First-principles data

With DFT-PBEsol, we obtain for Rh3Pt7 (C2/m) a density of states within about 0.2 eV of the Fermi level of 1.762 states/eV per atom, a shear modulus (Hill average) of 103.0 GPa, a Young's modulus (Hill average) of 276.5 GPa, a Poisson's ratio (Hill average) of 0.342, a longitudinal speed of sound in a polycrystal of 4.739 km/s and a transverse speed of sound in a polycrystal of 2.323 km/s.
Calculations on Sr2CaAu(010) (Pnma) (20.6 Å film) with v2-sregTM yield a density of states within about 0.2 eV of the Fermi level of 0.950 states/eV per atom.
Calculations on Ta4Mo5(110) (I4/mmm) (20.3 Å film) with MS0 yield a density of states within about 0.2 eV of the Fermi level of 0.674 states/eV per atom.
With DFT-r2SCAN, we obtain for a slab model of the (100) surface of VCo4Ga3 (about 8 Å thick ({110} on the underlying cubic axes), with Cu for the outermost Co) a density of states within about 0.2 eV of the Fermi level of 0.499 states/eV per atom, a spin polarisation near the Fermi level of 44.74 % and a largest spin moment on one atom of 1.119 μB.